Computed values

DFT-r2SCAN predicts that TiNb<sub>3</sub>N<sub>6</sub> (P2<sub>1</sub>/m, monoclinic) has a K<sub>0</sub> of 317 GPa.
r2SCAN+U gives MoTeO6 (P21/c) a K<sub>0</sub> of 79 GPa.
DFT-r2SCAN predicts that BiTe (R-3m, rhombohedral) has a K<sub>0</sub> of 22 GPa.
DFT-r2SCAN gives Mn<sub>4</sub>OsPd<sub>27</sub> (Pm-3m, cubic) a K<sub>0</sub> of 181 GPa.
r2SCAN+rVV10 predicts that Li2MgSiTe3Se (Cm) has a K<sub>0</sub> of 33 GPa.
DFT-r2SCAN gives Ag15InSn7TcSe8S16 (P1) a K<sub>0</sub> of 50 GPa.
r2SCAN+U+rVV10 predicts that Mn<sub>13</sub>Si<sub>2</sub>I<sub>24</sub> (P-3, trigonal) has a K<sub>0</sub> of 19 GPa.
DFT-r2SCAN gives MgTe<sub>2</sub>O<sub>5</sub> (P4<sub>2</sub>/nbc, tetragonal) a K<sub>0</sub> of 58 GPa.
DFT-PBEsol gives Zr6GeN2Te (Pmmn) a K<sub>0</sub> of 159 GPa.
DFT-r2SCAN gives Ba<sub>5</sub>NiPd<sub>3</sub>Zn (Cmc2<sub>1</sub>, orthorhombic) a K<sub>0</sub> of 25 GPa.
r2SCAN+rVV10 gives GdAg8Hg15ZnB7Se32 (P1) a K<sub>0</sub> of 40 GPa.
DFT-r2SCAN gives Ce<sub>2</sub>Ta<sub>2</sub>C<sub>3</sub> (Cmmm, orthorhombic) a K<sub>0</sub> of 201 GPa.